Simulation summary

W2NI8 [P-1] | r²SCAN+U+rVV10 | E_f: -0.08 eV/atom
Ba5Sr2Mg [Pmc21, #26] | r2SCAN | ⟨V_Bader⟩(Ba): 57.6 Å3 | ⟨V_Bader⟩(Sr): 55.4 Å3 | ⟨V_Bader⟩(Mg): 65.7 Å3
Sr2ScP2 [Ibam, #72] | r²SCAN+rVV10 | maximum integrated spin magnetization within an atomic sphere: 0.39 μ_B
RbBiZnSe3 [P21/m, #11] | r²SCAN+rVV10 | energy above hull (E_hull): 26 meV atom⁻¹ | cohesive energy of the solid: 3.06 eV/atom | volumetric mass density: 5.39 g cm⁻³ | energy of formation including the spin-orbit interaction: -0.815 eV/atom
Mg8Al [I4/mmm, #139] | r2SCAN | n(Al 3p) per atom summed over filled states: 3.7 | DOS-weighted average of E − E_F over occupied Al 3p states: -2.47 eV
La8Ir2Pt3 [C2/m] | r2SCAN | volume: 32.7 A^3/atom
Au2In2Ga [P21/m] | r2SCAN | calculated electronic band gap E_g with SOC included: 0.00 eV
Ba3Cu2Ag4 [C2/m, #12] | r2SCAN | ⟨V_Bader⟩(Ba): 28.7 Å3 | ⟨V_Bader⟩(Cu): 24.1 Å3 | ⟨V_Bader⟩(Ag): 29.7 Å3
Eu2GeI6 [P-31m, #162] | r²SCAN+U | site-averaged Eu spin moment (incl. induced contributions): 6.96 μ_B
antiperovskite Sc3InB | r2SCAN | average net Bader charge per Sc atom: 1.52 e | average net Bader charge per In atom: -2.05 e | average net Bader charge per B atom: -2.49 e
Y4Rh [I41/amd, #141] | r2SCAN | saturation magnetization: 0.076 T | spin polarisation P(E_F): 5 %
C12H16CaK2N12O16 [C2/m, #12] | r²SCAN+rVV10 | hole effective mass m_h* at 18° from the (100) normal: 8.9 m0 | m_h* (∥ b): 29 m0